Computed values

Formula  Space group  Functional  Net magnetic moment [μB per atom]
Li$_{8}$Ca$_{3}$ZnF$_{16}$  P4/nmm, No. 129  r2SCAN meta-GGA  0.00
Au3ScCl6  R-3  r2SCAN+rVV10  0.00
Hg$_{2}$Nb$_{2}$O$_{7}$  P4$_{1}$2$_{1}$2, No. 92  r2SCAN meta-GGA  0.00
Na6HSe2F  Fm-3m  r2SCAN+rVV10  0.00